Calculated properties

We ran r²SCAN+rVV10 on InSbSeS2 (P21/m) and found that its nearest-neighbour In–S distance is 2.45 Å, its nearest-neighbour Sb–S distance is 2.55 Å and its nearest-neighbour In–Se distance is 2.56 Å.
We ran r²SCAN+rVV10 on Bi3GeS6 (Cmc21) and found that its nearest-neighbour Ge–S distance is 2.21 Å and its nearest-neighbour Bi–S distance is 2.72 Å.
We ran r2SCAN meta-GGA on InVO4 (Cmcm) and found that its nearest-neighbour V–O distance is 1.66 Å and its nearest-neighbour In–O distance is 2.14 Å.
When double perovskite Ba2MgMoO6 is calculated with r2SCAN meta-GGA, the nearest-neighbour Mo–O distance is 1.93 Å, the nearest-neighbour Mg–O distance is 2.12 Å and the nearest-neighbour Ba–O distance is 2.86 Å.
When Mg3MoN3 (Cmcm) is calculated with r2SCAN meta-GGA, the nearest-neighbour Mo–N distance is 1.92 Å and the nearest-neighbour Mg–N distance is 2.14 Å.
When Ta2PdSe2S4 (C2/m) is calculated with r²SCAN+rVV10, the nearest-neighbour Pd–S distance is 2.34 Å, the nearest-neighbour Ta–S distance is 2.47 Å and the nearest-neighbour Ta–Se distance is 2.63 Å.
We ran r²SCAN+rVV10 on Tl4ScBr7 (C2/m) and found that its nearest-neighbour Sc–Br distance is 2.63 Å and its nearest-neighbour Tl–Br distance is 2.96 Å.
We ran r2SCAN meta-GGA on Ba3SrNb2O9 (P63/m) and found that its nearest-neighbour Nb–O distance is 1.89 Å, its nearest-neighbour Sr–O distance is 2.45 Å and its nearest-neighbour Ba–O distance is 2.69 Å.